crystal & symmetry & theory & result \\
\hline
AlPd8Sb2 & C2/m, #12 & r2SCAN & theoretical E_gap 0.00 eV \\
W2InLaBa3O12 & R3m, #160 & r2SCAN & electron DOS mass mde 9.5 m_0; CB effective density of states at room temperature 7.4e+20 cm^-3; energy separation to the next conduction band 0.00 eV; effective mass of a hole (m*h) 3.8 m_0; mdh* 11 m_0; Nv at room temperature 8.7e+20 cm^-3 \\